[DFT-HSE06] NbTa₂Si [#40]: density of states within about 0.2 eV of the Fermi level = 0.798 states/eV per atom
[DFT-PBEsol] Ru5Ni [P4/mmm], on the lattice of Fe5Ni: density of states within about 0.2 eV of the Fermi level = 0.899 states/eV per atom
[MN15-L] Co₂Y₂Te [#187]: density of states within about 0.2 eV of the Fermi level = 0.502 states/eV per atom, spin polarisation near the Fermi level = 35.95 %, largest spin moment on one atom = 1.786 μB
[DFT-HSE06] ordered Hf₀.₅Zr₀.₅Li [#99], on the lattice of HfZrAg2: density of states within about 0.2 eV of the Fermi level = 0.562 states/eV per atom, mean Fermi velocity = 4.382 10⁵ m/s
[DFT (LDA)] CdNSe₃ [#148]: density of states within about 0.2 eV of the Fermi level = 0.182 states/eV per atom
[DFT-r2SCAN] Fe2NiPd [Cmmm]: density of states within about 0.2 eV of the Fermi level = 0.608 states/eV per atom, mean Fermi velocity = 4.836 10⁵ m/s, spin polarisation near the Fermi level = -56.84 %, shear modulus (Hill average) = 76.24 GPa, Young's modulus (Hill average) = 200.7 GPa, largest spin moment on one atom = 3.118 μB
[BLYP] Zn₂SnCdTe₄ [#12], +1% biaxial strain in the (010) plane: density of states within about 0.2 eV of the Fermi level = 0.162 states/eV per atom
[WC] Zn₂Au₂LaB [#123], on the lattice of LaRh2Zn2B: density of states within about 0.2 eV of the Fermi level = 0.544 states/eV per atom